Computed values

ordered Hf₀.₈Zr₀.₂Se₂ (C2/m), freestanding sheet, 2-layer-thick film / vdW-DF-C09 (remark: doubtful) / conduction-band effective mass: 0.38 mₑ
2H-MoTe₂ (P6₃/mmc), freestanding sheet, 1 layer thick / DFT (LDA) (remark: doubtful) / conduction-band effective mass: 0.57 mₑ
ordered BiSeI₀.₅Br₀.₅ (Pmn2₁) / DFT (PBEsol) / conduction-band effective mass: 0.27 mₑ
InGa₄AlN₆ (P3) / DFT (PBEsol) / conduction-band effective mass: 0.17 mₑ
BiSbSeTe₂ (C2/m), freestanding sheet, 2-layer-thick film / PBE+D3(BJ) / conduction-band effective mass: 0.08 mₑ
Ga10P8SbAs (Pm) / SCAN / conduction-band effective mass: 0.10 mₑ
InGaAlAs₃ (Imm2) / DFT (PBE) / conduction-band effective mass: 0.04 mₑ
Li6VPO8 (Pm) / PBE+U (remark: doubtful) / conduction-band effective mass: 7.52 mₑ
ordered Cd₀.₂Hg₀.₂Zn₀.₆S (R3m) / DFT (PBEsol) / conduction-band effective mass: 0.11 mₑ
Sr₂H₂BrCl (P4mm) / DFT (PBE) / conduction-band effective mass: 0.58 mₑ
Hg₃Mg₃Se₄S₂ (Cm) / DFT (PBEsol) / conduction-band effective mass: 0.06 mₑ
Sc₂Ge₂SeS₄ (P3m1) / SCAN / conduction-band effective mass: 0.39 mₑ
YScGeSiO7 (P1) / DFT (PBE) / conduction-band effective mass: 0.55 mₑ
Sc3Al2InN6 (Cm) / DFT (r2SCAN) / conduction-band effective mass: 0.47 mₑ
GaTe (R3m), freestanding sheet, 2-layer-thick film / rSCAN / conduction-band effective mass: 0.27 mₑ
Al₇P₃Sb₄ (C2) / vdW-DF-cx (remark: doubtful) / conduction-band effective mass: 0.33 mₑ
ordered Hf₀.₅Zr₀.₅Se₂ (P2/c), freestanding sheet, 1 layer thick / rev-vdW-DF2 (remark: doubtful) / conduction-band effective mass: 0.34 mₑ
NaKHCl (I-4m2) / RPBE / conduction-band effective mass: 0.91 mₑ
ordered Sb₂Se₁.₅Te₁.₅ (C2/m), freestanding sheet, 1 layer thick / PBE+D3 / conduction-band effective mass: 0.11 mₑ
ordered Ga₀.₄Al₀.₆As₀.₂Sb₀.₈ (R3m) / DFT (PBEsol) (remark: doubtful: the gap is so narrow that the bands may be inverted) / conduction-band effective mass: 0.08 mₑ
Mg2Sn3Ge3O8 (Pm) / WC / conduction-band effective mass: 0.40 mₑ
HfZrN₂S (Cm) / DFT (PBEsol) / conduction-band effective mass: 0.58 mₑ
Al₄In₂WO₁₂ (P1) / DFT (PBEsol) (remark: doubtful) / conduction-band effective mass: 2.32 mₑ
Ga₆AsP₃Sb₂ (P1) / DFT (PBEsol) / conduction-band effective mass: 0.05 mₑ